Relaxed structures from a DFT study of an O vacancy near the interface of HfO2/SiO2 on Si0.75Ge0.25(001) strained to Si

They can include metastable forms and reference structures, such as a clean host or a free molecule. Learned potentials proposed many of the starting structures, and made any amorphous part.

A reaction's end (FGe22H5Hf33O129Si100), relaxed in r2SCAN:
290
Lattice="10.8885 0 0 0 10.8885 0 1.0626 -0.3853 38.1647" pbc="T T T"
O 2.843 2.768 0.082
O 8.311 8.138 0.129
Si 4.049 3.865 0.226
Si 9.477 9.273 0.203
Si 1.594 1.752 0.33
Si 2 7.061 0.295
Si 4.071 9.392 0.282
Si 7.205 6.983 0.403
Si 7.503 1.805 0.489
Si 9.144 3.573 0.488
Ge 2.828 0.059 1.543
Si 0.245 8.141 1.501
Si 8.515 0.054 1.638
Si 5.678 2.777 1.61
Si 3.071 5.509 1.641
Ge 5.589 8.183 1.632
Ge 8.304 5.392 1.734
Ge 0.067 2.756 1.768
Si 4.295 1.377 2.94
Ge 1.558 4.213 2.999
Si 9.809 6.792 2.963
Si 1.521 9.523 2.971
Ge 7.021 9.616 2.972
Si 6.917 4.094 3.135
Si 4.336 6.808 3.113
Si 9.766 1.295 3.178
Ge 8.404 8.162 4.35
Si 5.614 0.044 4.375
Ge 2.933 2.737 4.359
Si 8.345 2.717 4.43
Si 0.203 5.51 4.436
Si 2.912 8.202 4.372
Si 0.26 -0.045 4.471
Si 5.652 5.473 4.516
Si 1.59 1.367 5.805
Si 6.975 1.371 5.757
Si 4.259 4.106 5.787
Si 9.736 4.098 5.781
Si 7.043 6.831 5.825
Si 1.567 6.855 5.759
Si 9.743 9.52 5.777
Si 4.286 9.55 5.77
Ge 8.359 0.007 7.136
Si 2.967 0.042 7.17
Si 0.211 2.733 7.159
Ge 5.608 2.717 7.151
Ge 2.908 5.482 7.163
Si 8.411 5.475 7.174
Ge 11.07 8.149 7.175
Si 5.659 8.196 7.166
Si 9.74 1.372 8.528
Si 1.546 4.102 8.548
Ge 6.999 4.12 8.541
Si 4.317 6.821 8.547
Ge 1.57 9.568 8.548
Si 4.29 1.369 8.597
Si 9.725 6.799 8.606
Si 7.012 9.539 8.558
Si 5.695 0.024 9.936
Si 11.039 0.005 9.918
Ge 8.358 2.699 9.95
Si 2.94 2.79 9.912
Si 5.634 5.469 9.945
Si 8.364 8.194 9.944
Si 11.099 5.44 9.95
Ge 2.962 8.173 9.961
Si 1.544 1.397 11.157
Si 9.704 4.108 11.287
Si 1.563 6.795 11.33
Si 6.986 6.838 11.281
Si 4.376 9.559 11.292
Si 7.007 1.337 11.399
Si 4.311 4.11 11.358
Si 9.699 9.55 11.363
Ge 2.968 0.105 12.517
Ge 11.026 2.645 12.577
Si 2.978 5.521 12.711
Ge 8.346 5.492 12.677
Si 11.101 8.175 12.68
Si 8.339 -0.021 12.819
Si 5.668 2.729 12.757
Ge 5.676 8.177 12.754
Ge 1.558 4.058 13.89
Si 1.657 9.579 13.869
Si 4.303 1.331 14.085
Si 9.746 1.313 14.134
Si 7 4.117 14.127
Si 9.745 6.854 14.085
Si 4.24 6.891 14.202
Ge 7.027 9.51 14.351
Si 2.634 2.476 15.229
Si 10.94 5.231 15.24
Si 0.545 0.131 15.302
Si 8.696 3.02 15.35
Si 3.265 8.749 15.366
Si 5.054 10.407 15.408
Si 5.844 5.725 15.459
Si 8.236 7.822 15.634
O 1.61 1.302 15.736
O 9.838 4.126 15.822
O 7.053 6.731 15.916
H 0.807 5.842 16.358
O 2.995 3.299 16.584
O 11.206 10.095 16.64
O 8.05 2.445 16.724
H 5.296 -0.054 16.816
O 5.133 5.303 16.867
O 2.52 8.601 16.856
O 8.883 8.083 17.128
F 10.444 1.566 17.537
H 11.079 2.25 17.661
Si 1.278 9.286 17.675
Si 2.499 3.362 18.118
O 9.908 5.861 18.143
O 0.878 3.803 18.157
Si 7.965 2.938 18.271
O 6.447 3.58 18.339
Si 5.24 4.66 18.338
Si 9.761 7.467 18.353
O 11.229 8.151 18.362
O 2.617 1.882 18.738
Si 10.22 4.352 18.7
O 3.711 4.24 18.789
O 1.903 10.234 18.836
O 7.752 1.641 19.212
O 5.783 5.682 19.482
Si 2.033 0.721 19.69
O 9.004 7.744 19.79
O 11.438 1.256 20.102
O 6.666 10.181 20.124
O 10.514 4.517 20.28
Si 7.578 0.621 20.443
O 9.122 0.186 20.746
Si 6.332 5.218 20.949
O 2.926 0.546 21.022
O 7.781 4.541 21.171
Si 10.394 1.001 21.277
Si 9.186 7.984 21.387
Hf 6.004 8.844 21.415
O 5.261 4.155 21.588
O 6.371 6.675 21.682
O 7.056 1.291 21.811
O 3.244 5.756 21.814
O 10.361 8.926 21.783
Hf 9.65 4.43 21.989
O 4.174 8.232 22.043
O 10.013 2.383 22.117
O 9.293 6.558 22.219
O 7.839 8.58 22.186
O 2.822 3.138 22.309
Si 3.865 4.357 22.343
O 1.568 7.705 22.292
O 11.094 0.266 22.538
Si 3.028 7.188 22.519
O 5.424 10.267 22.719
Hf 3.114 1.029 22.939
O 11.26 4.803 23.274
Hf 0.703 9.218 23.296
O 2.6 9.944 23.447
Hf 7.552 6.634 23.489
Hf 6.564 0.863 23.686
O 4.868 1.944 23.731
O 1.582 1.818 23.916
O 3.818 4.587 24.002
O 6.448 4.999 23.972
O 8.831 4.852 24.101
Hf 10.425 1.529 24.156
O 8.398 1.97 24.192
O 3.347 7.198 24.195
O 5.876 7.603 24.234
Hf 1.822 3.833 24.322
Hf 4.449 9.183 24.274
O 11.454 7.812 24.816
Hf 10.409 6.021 24.878
O 8.722 7.444 24.936
O 10.629 10.581 24.91
O 6.208 10.15 25.044
Hf 5.022 5.908 25.144
O 3.697 0.334 25.222
Hf 7.48 3.601 25.181
O 10.98 3.082 25.423
O 1.364 5.476 25.605
O 6.549 1.674 25.697
Hf 4.513 2.189 25.874
O 2.694 3.016 26.058
O 5.566 4.005 26.092
Hf 2.145 7.308 26.165
O 3.701 8.764 26.173
O 6.694 6.253 26.482
O 3.741 6.014 26.666
O 8.585 9.758 26.679
O 9.775 5.983 26.756
Hf 6.802 -0.254 26.91
Hf 8.287 7.574 26.932
O 1.442 0.765 27.012
O 1.27 9.108 27.026
Hf 10.505 10.401 26.956
O 7.981 3.745 27.069
Hf 3.007 10.462 27.057
O 9.91 1.44 27.182
Hf 0.931 2.706 27.316
O 4.674 0.885 27.511
O 6.475 8.807 27.708
Hf 6.499 4.907 28.057
O 1.925 6.887 28.224
O 9.966 7.938 28.165
O 7.253 1.124 28.342
O 10.378 3.902 28.356
Hf 8.866 2.481 28.534
O 2.229 3.78 28.48
O 4.892 3.663 28.621
Hf 3.367 5.461 28.652
O 8.016 6.164 28.705
Hf 9.947 5.845 28.901
O 5.212 6.381 29.004
O 2.762 9.703 29.022
O 10.607 10.321 29.039
Hf 0.825 8.5 29.135
Hf 5.585 1.869 29.359
O 0.912 1.857 29.508
Hf 5.754 8.322 29.544
O 7.29 3.457 29.56
O 5.397 10.475 29.815
O 3.717 1.495 30.054
O 11.052 6.929 30.268
O 9.265 1.866 30.429
Hf 2.346 2.958 30.359
O 2.89 5.105 30.538
O 7.372 8.198 30.52
Hf 10.89 0.479 30.745
Hf 3.592 10.349 30.676
O 9.529 4.653 30.89
O 4.392 8.459 31.045
O 0.916 9.35 31.044
O 5.841 2.491 31.394
Hf 7.919 3.231 31.55
O 1.937 0.846 31.76
O 1.045 3.675 31.812
Si 10.565 4.492 32.11
Si 7.699 8.395 32.09
O 3.494 3.371 32.225
O 7.062 4.917 32.224
Hf 11.153 7.858 32.298
O 9.87 0.081 32.435
O 2.381 7.201 32.417
O 9.161 7.834 32.357
O 7.45 9.942 32.465
Hf 2.502 5.173 32.616
Si 4.823 2.59 32.67
O 7.796 1.695 32.786
O 11.222 5.803 32.776
O 6.489 7.579 32.906
O 3.202 9.826 32.856
O 4.252 1.107 33.042
Si 8.396 0.234 33.078
Si 2.739 0.465 33.147
O 4.713 5.932 33.093
Hf 4.043 7.94 33.116
O 9.742 3.575 33.209
Si 6.363 5.926 33.24
O 5.431 3.31 34.002
O 11.187 8.71 34.089
O 1.914 0.769 34.465
O 2.426 5.178 34.578
O 8.25 0.05 34.701
O 7.174 5.828 34.653
Si 9.966 3.422 34.871
O 3.405 7.591 34.973
O 11.494 2.874 35.207
O 8.775 2.493 35.411
O 9.626 4.902 35.414
O 9.248 7.458 35.394
O 3.476 2.534 35.48
Si 5.103 2.787 35.53
Si 10.747 8.126 35.52
Si 1.944 1.953 35.584
Si 8.477 6.049 35.611
Si 2.428 6.429 35.599
Si 7.793 1.225 35.711
O 6.18 1.553 35.663
O 11.809 6.961 35.88
O 5.439 3.781 36.782
O 10.809 9.2 36.769
O 1.849 1.265 37.048
O 2.838 5.856 37.068
O 7.864 5.974 37.113
O 8.116 0.761 37.215
H 5.787 9.58 37.241
H 10.707 3.624 37.335
O 4.019 7.909 37.97

A reaction's end (FGe22H5Hf33O129Si100), relaxed in r2SCAN:
290
Lattice="10.8885 0 0 0 10.8885 0 1.0626 -0.3853 38.1647" pbc="T T T"
O 2.845 2.772 0.077
O 8.314 8.141 0.126
Si 4.05 3.87 0.223
Si 9.477 9.279 0.201
Si 1.596 1.756 0.328
Si 2.001 7.066 0.294
Si 4.073 9.395 0.277
Si 7.207 6.987 0.402
Si 7.505 1.81 0.487
Si 9.146 3.579 0.483
Ge 2.831 0.063 1.538
Si 0.247 8.148 1.497
Si 8.518 0.06 1.634
Si 5.68 2.783 1.606
Si 3.074 5.515 1.637
Ge 5.591 8.189 1.629
Ge 8.308 5.397 1.731
Ge 0.07 2.763 1.764
Si 4.298 1.383 2.934
Ge 1.561 4.219 2.994
Si 9.813 6.798 2.958
Si 1.524 9.529 2.968
Ge 7.024 9.622 2.966
Si 6.92 4.099 3.132
Si 4.339 6.814 3.109
Si 9.77 1.301 3.174
Ge 8.407 8.168 4.342
Si 5.618 0.05 4.369
Ge 2.937 2.744 4.352
Si 8.35 2.722 4.426
Si 0.207 5.517 4.43
Si 2.916 8.207 4.367
Si 0.263 -0.038 4.466
Si 5.655 5.48 4.511
Si 1.595 1.376 5.797
Si 6.979 1.375 5.752
Si 4.263 4.111 5.781
Si 9.741 4.106 5.775
Si 7.047 6.84 5.818
Si 1.571 6.861 5.753
Si 9.746 9.526 5.77
Si 4.291 9.557 5.764
Ge 8.361 0.009 7.132
Ge 5.614 2.724 7.143
Si 2.972 0.052 7.16
Si 0.217 2.741 7.152
Ge 2.912 5.488 7.157
Si 8.416 5.484 7.164
Si 5.664 8.204 7.16
Ge 11.073 8.155 7.168
Si 9.743 1.379 8.515
Si 1.552 4.11 8.545
Ge 7.006 4.13 8.53
Si 4.324 6.827 8.537
Ge 1.576 9.577 8.534
Si 4.297 1.375 8.588
Si 9.727 6.808 8.598
Si 7.014 9.543 8.56
Si 5.694 0.031 9.936
Si 11.044 0.013 9.901
Ge 8.363 2.708 9.934
Si 2.954 2.799 9.904
Si 5.643 5.478 9.936
Si 11.1 5.451 9.943
Ge 2.969 8.183 9.944
Si 8.365 8.195 9.945
Si 1.555 1.401 11.135
Si 9.707 4.112 11.275
Si 1.566 6.815 11.311
Si 6.989 6.835 11.289
Si 4.379 9.557 11.291
Si 9.702 9.565 11.347
Si 7.009 1.358 11.386
Si 4.325 4.122 11.352
Ge 2.962 0.106 12.504
Ge 11.049 2.658 12.55
Si 2.984 5.542 12.682
Ge 8.345 5.474 12.683
Si 11.102 8.191 12.663
Si 8.342 0.002 12.794
Si 5.678 2.74 12.765
Ge 5.684 8.184 12.762
Ge 1.576 4.078 13.857
Si 1.651 9.591 13.872
Si 4.3 1.329 14.065
Si 9.764 1.33 14.096
Si 9.754 6.855 14.053
Si 7.012 4.106 14.17
Si 4.231 6.889 14.196
Ge 7.049 9.54 14.335
Si 2.643 2.499 15.2
Si 10.974 5.257 15.212
Si 0.549 0.165 15.301
Si 3.266 8.762 15.348
Si 8.756 3.02 15.358
Si 5.062 10.414 15.392
Si 5.841 5.738 15.46
Si 8.264 7.842 15.597
O 1.572 1.374 15.71
O 9.873 4.157 15.805
O 7.003 6.83 15.8
H 0.873 5.874 16.301
O 3.047 3.288 16.561
O 11.216 10.254 16.72
H 5.294 -0.04 16.801
O 8.274 2.346 16.764
O 2.492 8.644 16.822
O 5.177 5.319 16.899
O 8.969 8.061 17.065
Si 1.282 9.336 17.683
Si 2.514 3.304 18.089
O 6.488 3.489 18.237
O 0.968 3.829 18.183
O 10.19 5.878 18.153
F 7.732 6.067 18.202
Si 8.055 2.927 18.273
Si 5.257 4.536 18.302
Si 9.805 7.442 18.33
O 11.228 8.224 18.362
O 2.64 1.823 18.699
Si 10.341 4.343 18.686
O 3.756 4.135 18.784
H 6.969 6.055 18.787
O 1.962 10.2 18.874
O 7.84 1.651 19.251
O 5.782 5.536 19.514
Si 2.04 0.71 19.685
O 9.063 7.748 19.779
O 11.411 1.215 20.044
O 6.68 10.189 20.136
O 10.517 4.461 20.294
Si 7.6 0.622 20.468
O 9.127 0.159 20.815
O 2.909 0.578 21.037
Si 6.311 5.131 21.027
O 7.764 4.469 21.223
Si 10.424 0.979 21.278
Si 9.199 7.959 21.376
Hf 6.004 8.84 21.414
O 5.224 4.084 21.632
O 6.352 6.625 21.67
O 7.046 1.303 21.818
O 3.253 5.747 21.822
O 10.336 8.917 21.845
Hf 9.661 4.406 21.995
O 4.174 8.222 22.022
O 10.042 2.356 22.13
O 9.291 6.526 22.197
O 7.831 8.529 22.165
O 2.766 3.139 22.343
O 1.57 7.698 22.293
Si 3.828 4.338 22.372
O 11.175 0.265 22.524
Si 3.033 7.184 22.516
O 5.446 10.249 22.724
Hf 3.082 1.022 22.959
O 11.253 4.794 23.294
Hf 0.713 9.207 23.309
Hf 7.557 6.624 23.481
O 2.621 9.927 23.455
Hf 6.554 0.867 23.688
O 4.846 1.93 23.734
O 1.579 1.806 23.975
O 3.8 4.578 24.025
O 6.44 4.992 23.965
O 8.824 4.852 24.112
Hf 10.426 1.521 24.157
O 8.395 1.969 24.194
O 3.354 7.194 24.193
O 5.881 7.598 24.225
Hf 4.456 9.177 24.284
Hf 1.806 3.825 24.355
O 11.458 7.802 24.826
Hf 10.404 6.015 24.89
O 8.721 7.439 24.932
O 10.617 10.571 24.902
Hf 5.023 5.905 25.145
O 6.203 10.151 25.052
O 3.691 0.331 25.237
Hf 7.479 3.599 25.183
O 10.959 3.075 25.44
O 1.355 5.47 25.629
O 6.542 1.674 25.698
Hf 4.505 2.188 25.882
O 2.688 3.012 26.088
O 5.564 4.004 26.093
Hf 2.147 7.303 26.174
O 3.704 8.759 26.18
O 6.69 6.25 26.48
O 3.742 6.01 26.67
O 8.58 9.753 26.68
O 9.762 5.977 26.763
Hf 6.799 -0.258 26.916
Hf 8.282 7.571 26.932
O 1.433 0.756 27.015
O 1.269 9.103 27.029
Hf 10.501 10.394 26.957
O 7.975 3.742 27.073
Hf 3.002 10.458 27.063
O 9.901 1.429 27.193
Hf 0.922 2.697 27.334
O 4.67 0.885 27.518
O 6.471 8.804 27.711
Hf 6.492 4.904 28.057
O 1.928 6.887 28.231
O 9.963 7.935 28.165
O 7.245 1.121 28.346
O 10.368 3.898 28.364
Hf 8.857 2.477 28.537
O 2.214 3.783 28.495
O 4.884 3.66 28.618
Hf 3.364 5.456 28.658
O 8.006 6.165 28.707
Hf 9.936 5.841 28.907
O 5.209 6.378 29.007
O 2.755 9.701 29.029
O 10.602 10.316 29.039
Hf 0.82 8.496 29.138
Hf 5.578 1.868 29.361
O 0.908 1.851 29.509
Hf 5.75 8.317 29.547
O 7.281 3.455 29.563
O 5.394 10.471 29.817
O 3.711 1.493 30.058
O 11.046 6.925 30.27
O 9.26 1.865 30.432
Hf 2.34 2.955 30.367
O 2.897 5.1 30.546
O 7.368 8.196 30.524
Hf 10.883 0.474 30.747
Hf 3.591 10.347 30.679
O 9.519 4.654 30.892
O 4.389 8.456 31.047
O 0.905 9.347 31.047
O 5.833 2.493 31.395
Hf 7.911 3.23 31.553
O 1.93 0.844 31.762
O 1.036 3.676 31.811
Si 10.556 4.492 32.111
Si 7.693 8.392 32.094
O 3.482 3.364 32.236
O 7.055 4.917 32.226
Hf 11.146 7.856 32.302
O 9.863 0.079 32.436
O 2.375 7.199 32.418
O 9.154 7.831 32.361
O 7.443 9.94 32.468
Hf 2.495 5.171 32.62
Si 4.816 2.587 32.673
O 7.787 1.692 32.786
O 11.215 5.801 32.779
O 6.481 7.578 32.908
O 3.196 9.824 32.857
O 4.248 1.102 33.041
Si 8.389 0.233 33.079
Si 2.734 0.462 33.149
O 4.706 5.929 33.098
Hf 4.037 7.937 33.118
O 9.734 3.574 33.209
Si 6.356 5.925 33.243
O 5.429 3.308 34.002
O 11.183 8.712 34.089
O 1.911 0.768 34.467
O 2.42 5.178 34.581
O 8.244 0.05 34.703
O 7.17 5.827 34.655
Si 9.96 3.422 34.871
O 3.398 7.592 34.974
O 11.49 2.874 35.203
O 8.769 2.494 35.41
O 9.623 4.903 35.411
O 9.244 7.46 35.392
O 3.472 2.536 35.477
Si 5.099 2.789 35.53
Si 10.743 8.128 35.52
Si 1.94 1.955 35.583
Si 8.474 6.05 35.611
Si 2.421 6.431 35.601
Si 7.788 1.226 35.712
O 6.175 1.553 35.666
O 11.803 6.963 35.881
O 5.437 3.787 36.778
O 10.806 9.206 36.766
O 1.848 1.268 37.047
O 2.834 5.859 37.069
O 7.864 5.976 37.114
O 8.114 0.763 37.215
H 5.79 9.583 37.236
H 10.708 3.63 37.33
O 4.022 7.912 37.965

A reaction's end (FGe22H5Hf33O129Si100), relaxed in r2SCAN:
290
Lattice="10.8885 0 0 0 10.8885 0 1.0626 -0.3853 38.1647" pbc="T T T"
O 2.855 2.786 0.083
O 8.326 8.154 0.13
Si 4.062 3.883 0.22
Si 9.491 9.29 0.198
Si 1.607 1.769 0.333
Si 2.016 7.08 0.292
Si 4.087 9.412 0.283
Si 7.219 6.999 0.404
Si 7.519 1.824 0.488
Si 9.161 3.595 0.488
Ge 2.846 0.081 1.547
Si 0.263 8.164 1.5
Si 8.536 0.075 1.637
Si 5.695 2.801 1.609
Si 3.09 5.531 1.639
Ge 5.607 8.206 1.634
Ge 8.323 5.414 1.739
Ge 0.085 2.781 1.771
Si 4.315 1.402 2.942
Ge 1.579 4.238 3.002
Si 9.829 6.817 2.965
Si 1.538 9.548 2.975
Ge 7.04 9.64 2.973
Si 6.935 4.117 3.14
Si 4.354 6.832 3.115
Si 9.785 1.319 3.18
Si 5.637 0.072 4.379
Si 8.367 2.742 4.436
Ge 2.957 2.767 4.364
Si 0.225 5.539 4.44
Si 2.933 8.229 4.376
Ge 8.427 8.19 4.354
Si 0.281 -0.015 4.476
Si 5.673 5.503 4.52
Si 1.613 1.4 5.811
Si 6.998 1.397 5.765
Si 4.283 4.136 5.795
Si 9.758 4.129 5.786
Si 1.589 6.885 5.765
Si 7.066 6.862 5.831
Si 4.309 9.58 5.775
Si 9.765 9.551 5.783
Ge 8.383 0.036 7.149
Si 2.994 0.077 7.175
Si 0.237 2.77 7.167
Ge 5.639 2.752 7.159
Ge 2.931 5.515 7.171
Si 8.437 5.509 7.181
Ge 0.206 8.183 7.183
Si 5.684 8.23 7.173
Si 9.763 1.41 8.534
Si 4.319 1.407 8.602
Si 1.57 4.142 8.563
Ge 7.03 4.156 8.556
Si 9.75 6.836 8.615
Si 4.345 6.854 8.553
Ge 1.597 9.604 8.555
Si 7.036 9.568 8.576
Si 11.066 0.047 9.92
Si 5.723 0.068 9.947
Si 2.975 2.832 9.92
Ge 8.396 2.742 9.968
Si 5.66 5.505 9.957
Si 11.125 5.487 9.967
Ge 2.995 8.212 9.965
Si 8.387 8.218 9.965
Si 1.576 1.439 11.155
Si 9.74 4.152 11.314
Si 1.597 6.846 11.342
Si 7.011 6.856 11.312
Si 4.406 9.599 11.299
Si 7.034 1.387 11.413
Si 4.341 4.152 11.377
Si 9.725 9.594 11.363
Ge 2.993 0.147 12.516
Ge 11.099 2.708 12.59
Ge 8.357 5.497 12.726
Si 3.01 5.572 12.726
Si 11.133 8.236 12.682
Si 8.372 0.03 12.819
Si 5.693 2.769 12.787
Ge 5.713 8.23 12.767
Ge 1.617 4.112 13.938
Si 1.677 9.652 13.887
Si 4.315 1.365 14.092
Si 9.793 1.376 14.108
Si 9.772 6.909 14.064
Si 7.008 4.121 14.217
Si 4.265 6.953 14.21
Ge 7.064 9.574 14.36
Si 10.942 5.281 15.22
Si 0.586 0.243 15.313
Si 2.708 2.545 15.295
Si 8.745 3.008 15.409
Si 3.275 8.807 15.369
Si 5.077 10.451 15.416
Si 5.886 5.815 15.466
Si 8.302 7.898 15.625
O 1.611 1.433 15.793
O 9.832 4.182 15.786
O 7.12 6.805 15.866
H 0.812 5.912 16.316
O 3.215 3.303 16.643
O 11.195 10.288 16.695
H 5.316 0 16.822
O 8.324 2.236 16.81
O 2.473 8.678 16.828
O 5.229 5.495 16.928
O 8.941 8.137 17.123
O 6.106 3.194 17.734
Si 1.292 9.429 17.678
Si 7.444 2.415 18.141
H 10.211 3.442 18.148
Si 2.752 3.519 18.181
Si 5.405 4.567 18.223
O 10.114 5.987 18.153
O 1.497 4.515 18.287
Si 9.819 7.562 18.37
O 11.23 8.357 18.431
Si 10.822 4.627 18.71
O 2.571 2.076 18.847
O 2.016 10.38 18.766
O 7.072 1.078 18.928
O 3.981 4.278 18.903
F 8.245 3.277 19.21
O 6.326 5.228 19.373
Si 2.018 0.825 19.688
O 9.004 7.726 19.786
O 11.369 1.217 20.04
O 6.612 9.837 20.208
O 10.708 4.673 20.315
Si 7.383 0.376 20.36
O 9.011 0.295 20.493
O 2.871 0.591 21.034
Si 6.406 5.083 20.978
Si 10.281 1.002 21.189
Si 9.207 7.957 21.379
O 5.241 4.103 21.561
O 7.809 4.594 21.583
O 6.265 6.594 21.565
Hf 5.93 8.669 21.596
O 6.947 1.119 21.723
O 10.348 8.967 21.698
O 3.207 5.719 21.831
O 9.975 2.398 22.033
Hf 9.79 4.438 21.974
O 4.028 8.206 22.021
O 9.414 6.557 22.237
O 7.852 8.444 22.231
O 2.831 3.108 22.345
Si 3.865 4.334 22.352
O 1.457 7.622 22.357
O 10.903 0.249 22.491
Si 2.935 7.14 22.543
O 5.267 10.269 22.752
Hf 3.135 0.989 22.943
O 11.309 4.776 23.297
Hf 11.516 9.209 23.291
Hf 7.598 6.505 23.386
O 2.51 9.926 23.452
Hf 6.526 0.805 23.662
O 4.878 1.942 23.748
O 1.552 1.759 23.865
O 3.829 4.576 24.009
O 6.445 4.958 23.997
Hf 10.394 1.503 24.109
O 8.36 1.912 24.122
O 8.872 4.787 24.117
O 5.845 7.579 24.056
O 3.301 7.183 24.215
Hf 1.838 3.771 24.336
Hf 4.373 9.169 24.297
O 11.406 7.806 24.841
Hf 10.407 5.992 24.883
O 8.656 7.349 24.903
O 10.614 10.571 24.894
O 6.195 10.102 25.028
Hf 7.485 3.552 25.149
Hf 5.027 5.918 25.126
O 3.695 0.291 25.211
O 10.982 3.033 25.41
O 1.356 5.443 25.621
O 6.559 1.624 25.691
Hf 4.53 2.171 25.882
O 2.696 2.963 26.055
O 5.57 3.979 26.093
Hf 2.123 7.277 26.169
O 3.694 8.732 26.203
O 6.638 6.273 26.481
O 8.583 9.719 26.647
O 3.736 5.985 26.653
O 9.766 5.97 26.757
Hf 8.271 7.541 26.907
Hf 10.497 10.38 26.948
Hf 6.808 10.61 26.889
O 1.43 0.741 27.011
O 7.972 3.727 27.043
O 1.26 9.09 27.029
Hf 2.996 10.442 27.068
O 9.894 1.415 27.182
Hf 0.912 2.68 27.314
O 4.667 0.86 27.507
O 6.469 8.799 27.71
Hf 6.476 4.881 28.027
O 1.919 6.87 28.227
O 9.95 7.917 28.165
O 7.242 1.098 28.333
O 10.361 3.885 28.349
Hf 8.848 2.465 28.523
O 2.216 3.761 28.469
O 4.879 3.636 28.608
Hf 3.358 5.442 28.642
O 7.995 6.143 28.681
Hf 9.927 5.83 28.899
O 5.201 6.359 29
O 2.748 9.691 29.026
O 10.592 10.305 29.03
Hf 11.695 8.481 29.132
Hf 5.577 1.842 29.356
O 0.902 1.841 29.503
O 7.275 3.441 29.547
Hf 5.75 8.299 29.539
O 5.39 10.463 29.821
O 3.706 1.479 30.05
O 11.038 6.911 30.267
O 9.252 1.853 30.419
Hf 2.337 2.944 30.353
O 2.884 5.084 30.532
O 7.365 8.182 30.522
Hf 10.877 0.464 30.739
Hf 3.587 10.335 30.677
O 9.517 4.64 30.887
O 4.387 8.444 31.04
O 0.895 9.335 31.04
O 5.831 2.48 31.388
Hf 7.906 3.22 31.54
O 1.926 0.831 31.759
O 1.035 3.663 31.805
Si 10.557 4.479 32.105
Si 7.693 8.384 32.091
O 3.483 3.356 32.226
O 7.059 4.906 32.227
Hf 11.145 7.843 32.296
O 9.863 0.076 32.434
O 2.376 7.187 32.41
O 9.153 7.823 32.361
O 7.445 9.932 32.468
Hf 2.494 5.159 32.612
Si 4.815 2.577 32.666
O 7.787 1.687 32.782
O 11.216 5.788 32.773
O 6.482 7.569 32.907
O 3.195 9.814 32.854
O 4.245 1.094 33.039
Si 8.389 0.228 33.078
Si 2.732 0.453 33.146
O 4.71 5.919 33.096
Hf 4.039 7.927 33.108
O 9.739 3.566 33.209
Si 6.36 5.916 33.242
O 5.429 3.299 33.996
O 11.188 8.703 34.083
O 1.916 0.764 34.469
O 2.422 5.176 34.577
O 8.245 0.05 34.703
O 7.175 5.823 34.656
Si 9.966 3.42 34.869
O 3.402 7.591 34.967
O 11.494 2.87 35.207
O 8.775 2.494 35.412
O 9.627 4.901 35.411
O 9.25 7.459 35.395
O 3.477 2.534 35.48
Si 5.104 2.788 35.528
Si 10.75 8.126 35.518
Si 1.946 1.951 35.584
Si 8.48 6.049 35.611
Si 2.428 6.43 35.597
Si 7.794 1.227 35.714
O 6.181 1.554 35.671
O 11.809 6.96 35.883
O 5.444 3.791 36.773
O 10.816 9.208 36.761
O 1.857 1.272 37.053
O 2.849 5.87 37.069
O 7.875 5.981 37.118
O 8.124 0.771 37.22
H 5.803 9.601 37.243
H 10.725 3.651 37.337
O 4.037 7.928 37.967
